First-principles data

- amorphous In-Zn-O with In:Zn = 1:1, Zn atom (bonded to 4 O; 3.90 Å from the defect) at an O vacancy (charge +2; the missing O was bonded to 4 In; nearest metals In at 2.3 Å, In at 2.5 Å, In at 2.7 Å, In at 2.8 Å and Zn at 3.1 Å): r²SCAN (remark: such values missed their lab check; a learned potential made the glass; includes a lasting rearrangement of the glass; the sign means little, as η is near 1) C_Q(⁶⁷Zn) 12.7 MHz, EFG asymmetry parameter η 0.98
- amorphous Ga-Zn-O with Ga:Zn = 2:1, Zn atom (bonded to 4 O at 1.92 to 2.09 Å), defect-free, quenched sample 3: r²SCAN with semicore states (remark: such values missed their lab check; a learned potential made the glass) C_Q(⁶⁷Zn) -15.6 MHz
- amorphous InGaZnO4 (cooled at 270 K/ps), Zn atom (bonded to 4 O; 3.59 Å from the defect) at an O vacancy (charge +2; the missing O was bonded to 1 In, 1 Ga and 1 Zn; nearest metals Zn at 1.9 Å, In at 2.2 Å, Zn at 2.5 Å, Ga at 3.1 Å and Zn at 3.4 Å): HSE06 on r²SCAN geometries (remark: such values missed their lab check; a learned potential made the glass; includes a lasting rearrangement of the glass) C_Q(⁶⁷Zn) -21.2 MHz
- amorphous Ga-Zn-O with Ga:Zn = 1:1, Zn atom (bonded to 4 O; 3.65 Å from the defect) at interstitial H (charge -1; as a hydroxyl; nearest metals Ga at 2.5 Å, Ga at 2.6 Å, Zn at 2.6 Å, Zn at 2.9 Å and Zn at 3.4 Å): HSE06 on r²SCAN geometries (remark: such values missed their lab check; a learned potential made the glass; metals trap two of the electrons; includes a lasting rearrangement of the glass) C_Q(⁶⁷Zn) -23.9 MHz
- a-InGaZnO (In:Ga:Zn = 10:1:1), Zn atom (bonded to 4 O; 2.74 Å from the defect) at an O vacancy holding one H (charge -1; as H on metal; the missing O was bonded to 4 In; nearest metals In at 1.7 Å, In at 1.9 Å, In at 2.6 Å, In at 2.6 Å and In at 4.0 Å): r²SCAN (remark: such values missed their lab check; a learned potential made the glass; it may ionize in a larger cell; metals trap two of the electrons, and in HSE06 such forms are almost never as stable as charge +1) C_Q(⁶⁷Zn) -16.1 MHz, EFG asymmetry parameter η 0.44
- amorphous In-Zn-O with In:Zn = 1:2, Zn atom (bonded to 4 O at 1.94 to 2.08 Å), defect-free, quenched sample 7: LAK on r²SCAN geometries (remark: such values missed their lab check; a learned potential made the glass) C_Q(⁶⁷Zn) 18.2 MHz
- amorphous Ga-Zn oxide (Ga:Zn = 1:5), Zn atom (bonded to 4 O; 2.57 Å from the defect) at interstitial H (charge +1; as a hydroxyl; nearest metals Zn at 2.3 Å, Zn at 2.3 Å, Zn at 2.4 Å, Zn at 2.6 Å and Zn at 2.9 Å): r²SCAN (remark: such values missed their lab check; a learned potential made the glass) C_Q(⁶⁷Zn) 12.9 MHz, EFG asymmetry parameter η 0.40
- a-InGaZnO (In:Ga:Zn = 2:1:2), Zn atom (neighbours O at 1.93, 1.95 and 1.99 Å; H at 1.65 Å; nearest metal Zn at 2.73 Å; 1.65 Å from the defect) at an O vacancy holding one H (charge -1; as H on metal; the missing O was bonded to 2 In and 2 Zn; nearest metals In at 2.0 Å, Zn at 2.0 Å, In at 2.1 Å, Zn at 2.3 Å and Ga at 3.4 Å): r²SCAN (remark: such values missed their lab check; a learned potential made the glass; it may ionize in a larger cell; metals trap two of the electrons, and in HSE06 such forms are almost never as stable as charge +1) C_Q(⁶⁷Zn) 13.9 MHz, EFG asymmetry parameter η 0.72